Formula, Space group, Functional, Enthalpy of formation [eV/atom]
TaZnGaMg, I-4m2, DFT (PBEsol), 0.12